Computed values

r2SCAN+U predicts that Co3FeO8 (Cc) has a Co 3d PDOS per atom integrated over occupied states of 6.9, an occupied Co 3d band center relative to the valence band maximum of -3.63 eV, a Fe 3d PDOS per atom integrated over occupied states of 5.6, an occupied Fe 3d band center relative to the valence band maximum of -6.00 eV, an O 2p PDOS per atom integrated over occupied states of 4.8 and an occupied O 2p band center relative to the valence band maximum of -3.32 eV.
r2SCAN+rVV10 predicts that C23H22BrN3O3 (P1) has a N 2p PDOS per atom integrated over occupied states of 3.4, an occupied N 2p band center relative to the valence band maximum of -4.52 eV, a Br 4p PDOS per atom integrated over occupied states of 5.0 and an occupied Br 4p band center relative to the valence band maximum of -2.45 eV.
r2SCAN+rVV10 gives Ba2GaGeN (P21/m) a Ge 4s PDOS per atom integrated over occupied states of 1.5, an occupied Ge 4s band center relative to the valence band maximum of -7.72 eV, a Ge 4p PDOS per atom integrated over occupied states of 3.5, an occupied Ge 4p band center relative to the valence band maximum of -1.42 eV, a N 2p PDOS per atom integrated over occupied states of 4.5 and an occupied N 2p band center relative to the valence band maximum of -2.16 eV.
r2SCAN+rVV10 gives C18H22I2N2O7 (C2, No. 5) a N 2p PDOS per atom integrated over occupied states of 3.9, an occupied N 2p band center relative to the valence band maximum of -8.13 eV, an I 5p PDOS per atom integrated over occupied states of 4.9 and an occupied I 5p band center relative to the valence band maximum of -1.62 eV.
DFT (r2SCAN) predicts that Hf2NiIr3Si4 (P-4m2) has a Si 3p PDOS per atom integrated over occupied states of 2.9 and a Si 3p-band center vs. EF (occupied states) of -4.59 eV.
r2SCAN+U predicts that quadruple perovskite CaCu3Mn4O12 (Im-3) has a Cu 3d PDOS per atom integrated over occupied states of 9.2, an occupied Cu 3d band center relative to the valence band maximum of -3.37 eV, a Mn 3d PDOS per atom integrated over occupied states of 4.8, an occupied Mn 3d band center relative to the valence band maximum of -4.44 eV, an O 2p PDOS per atom integrated over occupied states of 5.0 and an occupied O 2p band center relative to the valence band maximum of -3.34 eV.
r2SCAN+U gives PbAcCu2F8 (I-4) an Ac 6d PDOS per atom integrated over occupied states of 0.8, an Ac 6d-band center vs. EF (occupied states) of -5.88 eV, an Ac 5f PDOS per atom integrated over occupied states of 0.4, an Ac 5f-band center vs. EF (occupied states) of -5.43 eV, a F 2p PDOS per atom integrated over occupied states of 5.6 and a F 2p-band center vs. EF (occupied states) of -5.22 eV.
DFT (r2SCAN) predicts that ZrSmF7 (P21, No. 4) has a Sm 5d PDOS per atom integrated over occupied states of 0.9, an occupied Sm 5d band center relative to the valence band maximum of -2.29 eV, a Zr 4d PDOS per atom integrated over occupied states of 1.5, an occupied Zr 4d band center relative to the valence band maximum of -2.76 eV, a F 2p PDOS per atom integrated over occupied states of 5.5 and an occupied F 2p band center relative to the valence band maximum of -1.57 eV.
r2SCAN+rVV10 predicts that C9H6Cu3O9 (P21/m, No. 11) has a Cu 3d PDOS per atom integrated over occupied states of 9.2, an occupied Cu 3d band center relative to the valence band maximum of -2.06 eV, a H 1s PDOS per atom integrated over occupied states of 0.5, an occupied H 1s band center relative to the valence band maximum of -6.25 eV, a C 2p PDOS per atom integrated over occupied states of 2.5 and an occupied C 2p band center relative to the valence band maximum of -5.52 eV.
DFT (r2SCAN) predicts that Al3CaLiN4 (I41/a, No. 88) has an Al 3p PDOS per atom integrated over occupied states of 0.9, an occupied Al 3p band center relative to the valence band maximum of -3.22 eV, a N 2p PDOS per atom integrated over occupied states of 4.7 and an occupied N 2p band center relative to the valence band maximum of -2.22 eV.
DFT (r2SCAN) gives Tb2O2Se (P-3m1, No. 164) a Tb 5d PDOS per atom integrated over occupied states of 1.4, an occupied Tb 5d band center relative to the valence band maximum of -3.45 eV, an O 2p PDOS per atom integrated over occupied states of 4.9, an occupied O 2p band center relative to the valence band maximum of -3.36 eV, a Se 4p PDOS per atom integrated over occupied states of 4.7 and an occupied Se 4p band center relative to the valence band maximum of -1.81 eV.
DFT (r2SCAN) gives SnRhCe (P-62m, No. 189) a Ce 5d PDOS per atom integrated over occupied states of 2.3, a Ce 5d-band center vs. EF (occupied states) of -2.31 eV, a Ce 4f PDOS per atom integrated over occupied states of 1.1, a Ce 4f-band center vs. EF (occupied states) of -0.50 eV, a Rh 4d PDOS per atom integrated over occupied states of 8.3 and a Rh 4d-band center vs. EF (occupied states) of -2.39 eV.
DFT (r2SCAN) gives Ba2Zn4Ga3Ge (P-4m2) a Ga 4p PDOS per atom integrated over occupied states of 3.1, a Ga 4p-band center vs. EF (occupied states) of -2.13 eV, a Ge 4s PDOS per atom integrated over occupied states of 1.7, a Ge 4s-band center vs. EF (occupied states) of -8.07 eV, a Ge 4p PDOS per atom integrated over occupied states of 3.5 and a Ge 4p-band center vs. EF (occupied states) of -2.58 eV.
DFT (r2SCAN) predicts that Mg9Si5 (R-3c) has a Si 3p PDOS per atom integrated over occupied states of 4.3 and an occupied Si 3p band center relative to the valence band maximum of -2.50 eV.
DFT (r2SCAN) gives Ga7CdBa2 (P-4m2, No. 115) a Ba 5p PDOS per atom integrated over occupied states of 5.9, a Ba 5p-band center vs. EF (occupied states) of -13.62 eV, a Cd 4d PDOS per atom integrated over occupied states of 9.9, a Cd 4d-band center vs. EF (occupied states) of -9.18 eV, a Ga 4s PDOS per atom integrated over occupied states of 1.2 and a Ga 4s-band center vs. EF (occupied states) of -6.29 eV.
DFT (r2SCAN) predicts that SrCaPd2Zn2 (P-3m1) has a Pd 4d PDOS per atom integrated over occupied states of 9.7, a Pd 4d-band center vs. EF (occupied states) of -2.97 eV, a Zn 3d PDOS per atom integrated over occupied states of 10 and a Zn 3d-band center vs. EF (occupied states) of -7.42 eV.
DFT (r2SCAN) gives Pd4Sr3Ba3 (Amm2, No. 38) a Ba 5p PDOS per atom integrated over occupied states of 6.0, a Ba 5p-band center vs. EF (occupied states) of -13.92 eV, a Pd 4d PDOS per atom integrated over occupied states of 9.7 and a Pd 4d-band center vs. EF (occupied states) of -2.47 eV.
r2SCAN+rVV10 predicts that C8H28AgBiBr8N4 (P-1, No. 2) has a C 2p PDOS per atom integrated over occupied states of 2.9, an occupied C 2p band center relative to the valence band maximum of -5.76 eV, a N 2p PDOS per atom integrated over occupied states of 3.7, an occupied N 2p band center relative to the valence band maximum of -8.83 eV, a H 1s PDOS per atom integrated over occupied states of 0.6 and an occupied H 1s band center relative to the valence band maximum of -6.66 eV.
r2SCAN+U predicts that CrZnSF5 (P1, No. 1) has a Zn 3d PDOS per atom integrated over occupied states of 9.9, an occupied Zn 3d band center relative to the valence band maximum of -5.22 eV, a Cr 3d PDOS per atom integrated over occupied states of 3.8, an occupied Cr 3d band center relative to the valence band maximum of -2.74 eV, a S 3p PDOS per atom integrated over occupied states of 3.9 and an occupied S 3p band center relative to the valence band maximum of -3.07 eV.
DFT (r2SCAN) gives MnLiNa2H6 (Fm-3m, No. 225) a Mn 3d PDOS per atom integrated over occupied states of 5.8, an occupied Mn 3d band center relative to the valence band maximum of -2.70 eV, a H 1s PDOS per atom integrated over occupied states of 1.4 and an occupied H 1s band center relative to the valence band maximum of -4.26 eV.
r2SCAN+rVV10 gives Eu(NO3)(OH)2 (P21) a Eu 5d PDOS per atom integrated over occupied states of 1.1, an occupied Eu 5d band center relative to the valence band maximum of -3.19 eV, a Eu 4f PDOS per atom integrated over occupied states of 6.2, an occupied Eu 4f band center relative to the valence band maximum of -0.81 eV, a N 2p PDOS per atom integrated over occupied states of 1.8 and an occupied N 2p band center relative to the valence band maximum of -7.88 eV.
DFT (r2SCAN) gives layered perovskite TiLaKO4 a Ti 3d PDOS per atom integrated over occupied states of 2.0, an occupied Ti 3d band center relative to the valence band maximum of -2.81 eV, an O 2p PDOS per atom integrated over occupied states of 4.9 and an occupied O 2p band center relative to the valence band maximum of -1.77 eV.
DFT (r2SCAN) predicts that Ta2Th2O9 (C2221, No. 20) has an O 2p PDOS per atom integrated over occupied states of 4.8 and an occupied O 2p band center relative to the valence band maximum of -2.18 eV.
r2SCAN+U gives MnNi2Ac3O9 (P-3m1, No. 164) an Ac 5f PDOS per atom integrated over occupied states of 0.4, an Ac 5f-band center vs. EF (occupied states) of -3.14 eV, an O 2p PDOS per atom integrated over occupied states of 4.9 and an O 2p-band center vs. EF (occupied states) of -3.06 eV.
r2SCAN+rVV10 predicts that Bi2PrRb3Se6 (C2/m, No. 12) has a Se 4p PDOS per atom integrated over occupied states of 4.8 and an occupied Se 4p band center relative to the valence band maximum of -1.36 eV.
DFT (r2SCAN) predicts that CuPt12Mg3 (P4/mmm, No. 123) has a Pt 5d PDOS per atom integrated over occupied states of 9.1, a Pt 5d-band center vs. EF (occupied states) of -3.38 eV, a Cu 3d PDOS per atom integrated over occupied states of 9.7 and a Cu 3d-band center vs. EF (occupied states) of -2.42 eV.
DFT (r2SCAN) predicts that SnPdRh2 (I4/mmm, No. 139) has a Sn 5p PDOS per atom integrated over occupied states of 2.5 and a Sn 5p-band center vs. EF (occupied states) of -4.09 eV.
r2SCAN+rVV10 gives C7H14AgF3O3S4Si (P21, No. 4) an Ag 4d PDOS per atom integrated over occupied states of 9.9, an occupied Ag 4d band center relative to the valence band maximum of -2.56 eV, a H 1s PDOS per atom integrated over occupied states of 0.6, an occupied H 1s band center relative to the valence band maximum of -5.38 eV, a Si 3p PDOS per atom integrated over occupied states of 1.5 and an occupied Si 3p band center relative to the valence band maximum of -3.45 eV.
r2SCAN+rVV10 predicts that PuY2Rb3Te6 (C2/m, No. 12) has a Te 5s PDOS per atom integrated over occupied states of 1.7, an occupied Te 5s band center relative to the valence band maximum of -10.19 eV, a Te 5p PDOS per atom integrated over occupied states of 4.8 and an occupied Te 5p band center relative to the valence band maximum of -1.83 eV.
DFT (r2SCAN) predicts that GaInRh2Fe2Ti2 (P-4m2, No. 115) has a Ti 3d PDOS per atom integrated over occupied states of 2.8, a Ti 3d-band center vs. EF (occupied states) of -2.09 eV, a Fe 3d PDOS per atom integrated over occupied states of 6.8, a Fe 3d-band center vs. EF (occupied states) of -2.32 eV, a Rh 4d PDOS per atom integrated over occupied states of 8.3 and a Rh 4d-band center vs. EF (occupied states) of -3.03 eV.
DFT (r2SCAN) predicts that KRbAs2O6 (C2/c, No. 15) has an As 4p PDOS per atom integrated over occupied states of 1.3, an occupied As 4p band center relative to the valence band maximum of -4.23 eV, an O 2p PDOS per atom integrated over occupied states of 5.0 and an occupied O 2p band center relative to the valence band maximum of -1.87 eV.
DFT (r2SCAN) gives RuK3H7 (Fmm2, No. 42) a K 3p PDOS per atom integrated over occupied states of 6.0, an occupied K 3p band center relative to the valence band maximum of -13.80 eV, a Ru 4d PDOS per atom integrated over occupied states of 7.5, an occupied Ru 4d band center relative to the valence band maximum of -1.60 eV, a H 1s PDOS per atom integrated over occupied states of 1.3 and an occupied H 1s band center relative to the valence band maximum of -2.78 eV.